DFT results

Crystal, Space group, System, Functional, Remark, Result, lab value
InAl2AsSb2 (11-20), "P3m1, No. 156", t_film = 4.4 Å, PBE, -, surface energy 0.35 J/m2, -
tetragonal hafnium(IV) oxide (100), -, t_film = 10.8 Å, PBE, -, ionization potential 5.83 eV, -
beta-trisilicon tetranitride (0001), -, t_film = 4.4 Å, HSE06, -, computed band gap 2.47 eV, bulk Si3N4 (amorphous): band gap 5.0 eV (approximate value)
alpha-elemental iron (111), -, t_film = 14.6 Å, PBEsol, -, density of states within about 0.2 eV of the Fermi level 1.073 states/eV per atom; spin polarisation near the Fermi level 24.69 %; largest spin moment on one atom 2.737 μB, -
Bi2SbAsSe3Te3, -, two-dimensional structure, PBEsol, -, mean distance to the nearest neighbour 2.816 Å; height between the outermost atoms 7.298 Å; lattice constant a 4.105 Å; lattice constant b 7.133 Å; mean distance from Sb to its 6 nearest neighbours 2.965 Å; mean distance from As to its 6 nearest neighbours 2.822 Å, -
LiGaCl4 (lithium tetrachlorogallate), "C2/m, No. 12", "two-dimensional structure, 2 ML", HSE06@PBE, -, computed band gap 4.54 eV, -
intermetallic Ti2MnCo, "P4/mmm, No. 123", -, PBE, -, volume 13.1 Å³/atom, -
Co2AlGa, P4/mmm, -, r²SCAN, -, computed band gap 0.00 eV, -
intermetallic Nb5V2 (100), "C2/m, No. 12", t_film = 4.6 Å, r²SCAN, -, density of states within about 0.2 eV of the Fermi level 0.979 states/eV per atom, -
Ge2SiC, P3m1, "(11-20) surface, 3.5 Å film", PBEsol, -, mean distance to the nearest neighbour 1.950 Å; distance between the film's outermost nuclei 2.888 Å; shortest distance between two atoms 1.788 Å, -
Sb2Te3 (diantimony tritelluride), "R-3m, No. 166", "two-dimensional structure, 3 ML", PBE+D3(BJ), -, electron affinity 4.29 eV, -
intermetallic Y2InCu, "P4/mmm, No. 123", -, rVV10, -, bulk modulus 65 GPa, -
Sb4SSe3Te2, "Cm, No. 8", -, SevenNet-0+D3(BJ) (machine-learned potential), -, bulk modulus 39 GPa, -
gallium scandium aluminum oxide GaSc2AlO6, "R3, No. 146", -, MACE-MPA-0 (machine-learned potential), -, volume 10.5 Å³/atom, -
VSSe, P3m1, "sheet, 2 layers", PBEsol, -, density of states within about 0.2 eV of the Fermi level 0.812 states/eV per atom, -
tantalum niobium carbide Ta2NbC3, "Immm, No. 71", "(001) slab, t_film = 14.3 Å", RPBE, -, computed band gap 0.00 eV, -
Ga3AsPSb, "P1, No. 1", -, PBEsol, -, volume 23.5 Å³/atom, -
Cu (copper), "Fm-3m, No. 225", "(111) slab, t_film = 12.6 Å", PW91, doubtful: it includes the strain energy of another functional's geometry, surface energy 1.24 J/m2, Cu (Fm-3m): mean surface energy 1.7 J/m² (solid-vapor)
intermetallic AgCuAl2 (100), "Imm2, No. 44", t_film = 4.4 Å, PW91, -, density of states within about 0.2 eV of the Fermi level 0.513 states/eV per atom, -
wurtzite carborundum, -, "arsenic at the carbon position, substituted fraction x = 1/24", r²SCAN, -, substitution energy 4.91 eV, -
mercury barium copper oxide HgBa2CuO4, "P4/mmm, No. 123", "gold at the copper position, substituted fraction x = 1/4", LDA, -, lattice constant a 3.861 Å; lattice constant c 9.399 Å; mean distance from the doped site to its 4 nearest neighbours 2.002 Å; change in volume per atom 2.915 %, -
Ge3C, "P63mc, No. 186", -, PBE, doubtful, density of states within about 0.4 eV of the Fermi level 0.177 states/eV per atom, -
scandium indium nitride ScInN2, "P4/mmm, No. 123", -, LDA, -, elastic Debye temperature 636.5 K, -
SnGeSSe, "Pmc21, No. 26", "two-dimensional structure, 1L", rev-vdW-DF2, -, formation energy -0.26 eV/atom, -
Ti2Zr3Al, R32, -, PBEsol, -, density of states within about 0.4 eV of the Fermi level 1.199 states/eV per atom, -
ZrTiO4 (zirconium titanate), "Pmc21, No. 26", "neutral titanium self-interstitial, 24-atom host supercell", PBEsol, -, net spin moment of the cell 2 μB; largest spin moment on one atom 0.631 μB, -
magnesium zinc sulfide MgZnS2, "R3m, No. 160", -, PBEsol, -, hole mass (harmonic mean over directions) 0.455 m_e, -
CV2, -, "(10-10)-oriented film, t ≈ 10 Å, outermost V atoms replaced with Nb", PBE, -, magnetic moment 0.00 μB/atom, -
molybdenum rhenium sulfide MoReS4, "Pm, No. 6", -, PBE+D3(BJ), -, lowest optical phonon at the zone centre (negative if imaginary) 133.0 cm⁻¹, -
hafnium zirconium oxide Hf3ZrO8, "Pmm2, No. 25", "nitrogen at the oxygen position (site 2 of 6), 6.25% N substitution", PBEsol, -, lattice constant a 3.572 Å; lattice constant b 7.238 Å; lattice constant c 5.132 Å; mean distance from the doped site to its 2 nearest neighbours 2.079 Å; change in volume per atom 0.646 %, -
intermetallic Mo3Sn, -, "(0001)-oriented film, t ≈ 9 Å, outermost Sn atoms replaced with Si", LDA, -, work function 4.99 eV, -
magnesium cadmium zinc oxide Mg2CdZn3O6, "R3, No. 146", -, PW91, -, electron effective mass 0.22 m_e, -